* ScCrTaO7 (Ima2): r2SCAN+rVV10 net magnetization 0.0 μ_B/atom
* ZnIn2As2Te (Pmn21): r2SCAN meta-GGA net magnetization 0.0 μ_B/atom
* LiCaAlF6 (P-31c): r2SCAN+rVV10 net magnetization 0.0 μ_B/atom
* Co3MnN4 (P-43m): r2SCAN meta-GGA (remark: the magnetic order is undecided) net magnetization 0.2 μ_B/atom
* Rb2HgSnTe4 (I-42m): r2SCAN+rVV10 net magnetization 0.0 μ_B/atom
* ZrTi2Nb (Pbcm): r2SCAN meta-GGA (remark: the magnetic order is undecided) net magnetization 0.0 μ_B/atom
* MnAlSn (Cmcm): r2SCAN meta-GGA net magnetization 0.0 μ_B/atom
* CrOsTcO6 (R3): r2SCAN+U net magnetization 0.3 μ_B/atom
* Hf6AlP2 (P21/c): r2SCAN+rVV10 net magnetization 0.0 μ_B/atom
* NaPdZn (I4/mmm): r2SCAN meta-GGA net magnetization 0.0 μ_B/atom
* AuCrGeTe5 (Pm): r2SCAN+rVV10 net magnetization 0.0 μ_B/atom
* CaRuInGe2 (P42/mmc): r2SCAN meta-GGA net magnetization 0.0 μ_B/atom